OFR2 predicts that BaMg$_{2}$Si$_{2}$ (I4/mmm) has a density of electronic states g(E) within roughly 0.4 eV on either side of the Fermi level of 0.279 states/eV per atom. HSE06 hybrid DFT predicts that Pd$_{9}$CuIn$_{2}$ (P4/mmm) has a density of electronic states g(E) within roughly 0.4 eV on either side of the Fermi level of 0.549 states/eV per atom. PBEsol+DMFT gives VCuGa$_{2}$ (P4/mmm) a maximum dynamically screened moment of a d shell in the paramagnetic state of 0.297 μB and a largest instantaneous d-shell magnetic moment of 1.914 μB. DFT (PBEsol) predicts that Be$_{2}$CdSe$_{3}$ (Cc) has a ΔE$_{f}$ of -0.69 eV per atom.